Computed values

Calculations on AgCd4Ga2NaSe8 in #6 with MACE-MPA-0+D3(BJ) (machine-learned potential) yield a Voigt–Reuss–Hill shear modulus of 11.13 GPa, a VRH Young's modulus of 30.79 GPa, a highest Gamma-point phonon wavenumber of the calculated cell of 246.2 cm⁻¹, a formation energy referenced to the Pmn21 phases of AgCd2GaSe4 and NaCd2GaSe4 of 2.332 meV atom⁻¹, a Poisson's ratio (Hill) of 0.384 and a polycrystalline longitudinal sound velocity of 3.390 km s⁻¹.

Calculations on the Ti-Cd-Cu compound Ti6Cd2Cu in #69 (+1.5% strain applied along the [010] axis) with DFT (r2SCAN) yield a mean density of states in a window of roughly ±0.2 eV centred on EF of 0.759 states/eV per atom.